With DFT (r2SCAN), we obtain for NbVCSi [R3m] a mass density of 5.938 g/cm³, an average nearest-neighbor distance of 2.218 Å, a cell length a of 3.025 Å, a c lattice constant of 19.47 Å and an average distance from the Nb site to its 3 nearest neighbors of 2.180 Å. Calculations on D0a Cu3Al (-0.5% biaxial strain in the (010) plane) with DFT (LDA) yield an average DOS within approximately ±0.2 eV of the Fermi level of 0.335 states/eV per atom. Calculations on CaZn2P2 [P-3m1] (-1% uniaxial strain along [0001]) with DFT-PBEsol (remark: without LO-TO splitting) yield a highest optical phonon frequency at Γ of 302 cm⁻¹. With DFT (r2SCAN), we obtain for ordered Ba0.5Sr0.5Zr0.5Hf0.5O3 [F-43m] a ΔH_f of -3.68 eV/atom. Calculations on an ultrathin sheet of ordered Hf0.5Zr0.5SSe with DFT (r2SCAN) yield an electron affinity (EA) of 5.20 eV. Calculations on ZrTi2NbN4 [P2/m] with DFT-PBEsol yield an average DOS within approximately ±0.2 eV of the Fermi level of 0.412 states/eV per atom. Calculations on VMoN2 [P-6m2] (on the lattice of TiMoN2) with optB88-vdW yield an average DOS within approximately ±0.2 eV of the Fermi level of 0.539 states/eV per atom and a ⟨v_F⟩ of 3.746 10⁵ m/s. Calculations on TiC (titanium monocarbide) [Fm-3m] (on the lattice of VC) with revPBE yield a K_0 of 391 GPa. Experiment gives unstrained TiC (NaCl structure, Fm-3m) a bulk modulus of 242.2 GPa (from elastic constants). With HSEsol, we obtain for Cd4Zn3SeTe6 [R3m] a calculated bandgap of 1.17 eV. Calculations on NbWS4 [P-6m2] with DFT-PBE (remark: doubtful: it includes the strain energy of another functional's geometry) yield a ΔH_f of -0.98 eV/atom. With DFT (r2SCAN), we obtain for TaVMo2P4 [Pmm2] an average DOS within approximately ±0.2 eV of the Fermi level of 0.432 states/eV per atom. With GFN1-xTB (tight binding), we obtain for B3P2As [Imm2] an average electron effective mass of 0.42 m0.